DFT results

Calculations on MnGe3O8 (Cmmm) (temperature: 300) with r²SCAN yield a fractional four-phonon contribution to the inverse lifetime of heat-carrying phonons at 300 K from Boltzmann transport theory at the r2SCAN level of 2.6 % and a phonon mean-free-path at a normalised accumulated thermal conductivity of 0.5 at 300 K (Peierls–Boltzmann equation, r²SCAN) of 73.9 nm. Calculations on Li2NiO2 (P-3m1) with r²SCAN yield a maximum local magnetic moment of 1.63 Bohr magnetons, a μ<sub>0M</sub> of 0.00 T and a lowest energy among non-FM spin configurations, referenced to FM of -1 meV per magnetic atom. With HSE, we obtain for CrWO4 (C2/m) a heat of formation of -2.2 eV per atom. Calculations on SrPdO<sub>3</sub> (Pnma, no. 62) with HSE yield a calculated electronic band gap of 1.3 eV.